BaIr2PdGa4 (No. 166), (11-20)-oriented surface, 10.6 Å thick | optB88-vdW | work function 3.62 eV
Ta2MoSi2C5 (No. 156), Nb-on-Ta substitution (site 1 of 2), 12.5% Nb-doped | r2SCAN meta-GGA | density of states within about 0.4 eV of the Fermi level 0.411 states/eV per atom
Ca2LaCu4Si4 (No. 71), neutral vacancy on the Cu sublattice (4-fold site), pure-element reservoirs, 33-atom supercell | HSE06 hybrid DFT (remark: doubtful: it includes the strain energy of another functional's geometry) | formation energy 1.37 eV
Y2RhSi2 (No. 12), (010)-oriented surface, 8.3 Å thick | DFT (PBEsol) | work function 3.81 eV